Computed values

r2SCAN meta-GGA run on WRe3C2 in P-6m2 finished: spin polarization of the current (negative for minority spin) = 0.00 %, smallest principal plasma frequency = 3.39 eV, largest principal plasma frequency = 4.26 eV, resistivity–MFP product = 18.2 10⁻¹⁶ Ω m², resistivity × electron MFP, best axis = 16.2 10⁻¹⁶ Ω m², resistivity–mean free path product along the least favorable axis = 24.1 10⁻¹⁶ Ω m²
r2SCAN+rVV10 run on Ag2HgZn2 in I4/mmm finished: spin polarization of the current (negative for minority spin) = 0.00 %, rms Fermi velocity = 13.68 10⁵ m/s, smallest principal plasma frequency = 7.35 eV, resistivity–MFP product = 11.0 10⁻¹⁶ Ω m², resistivity × electron MFP, best axis = 10.3 10⁻¹⁶ Ω m², resistivity–mean free path product along the least favorable axis = 12.8 10⁻¹⁶ Ω m²
r2SCAN+rVV10 run on SrCa3Al2Ge2O12 in Pm finished: spin polarization of the current (negative for minority spin) = -84 %, rms Fermi velocity = 2.32 10⁵ m/s, smallest principal plasma frequency = 2.19 eV, resistivity–MFP product = 25.3 10⁻¹⁶ Ω m², resistivity × electron MFP, best axis = 23.8 10⁻¹⁶ Ω m², resistivity–mean free path product along the least favorable axis = 27.3 10⁻¹⁶ Ω m²
r2SCAN+D4 run on mitrofanovite Pt3Te4 in R-3m finished: spin polarization of the current (negative for minority spin) = 0.00 %, rms Fermi velocity = 7.64 10⁵ m/s, Drude plasma frequency for E ∥ a = 4.96 eV, ωp (E ∥ b) = 4.96 eV, plasma frequency ωp along c = 2.99 eV, smallest principal plasma frequency = 2.99 eV